Calculated properties

formula  symmetry  method  result
CdLiBr3  P3m1, No. 156  r2SCAN+D4  average volume per atom 28.0 Å³/atom
zinc blende Ge0.5Si0.5  -  r2SCAN  average volume per atom 21.3 Å³/atom
SnBaNa2  P63/mmc, No. 194  r2SCAN+rVV10  mass density 3.37 g/cm3; energy relative to competing phases 99 meV atom⁻¹; E_coh per atom 2.33 eV atom⁻¹; total DOS at the Fermi energy 0.09 per eV per atom
Na7NbSiS8  P-4  r2SCAN  average volume per atom 23.2 Å³/atom
Bi2PdCs2  Cmcm, No. 63  HSE06  calculated Eg 0.00 eV
Lu2NBr2  P-3m1, No. 164  r2SCAN+rVV10  total magnetic moment per atom 0.00 μ_B/atom
Cu2YNaO4  Cmmm, No. 65  r2SCAN+rVV10  ΔEf -1.93 eV atom⁻¹
AlCaPO  P4/nmm, No. 129  r2SCAN  mass density 2.27 g/cm3; energy relative to competing phases 602 meV atom⁻¹; E_coh per atom 4.50 eV atom⁻¹; total DOS at the Fermi energy 0.27 per eV per atom